First-principles data

## AlCo6Si (space group P4/mmm, #123)
DFT (r2SCAN) results
magnetic moment: 1.13 μB per atom

## Be8Cd8Ge16BiP31 (space group P1)
r²SCANh results
magnetic moment: 0.00 μB per atom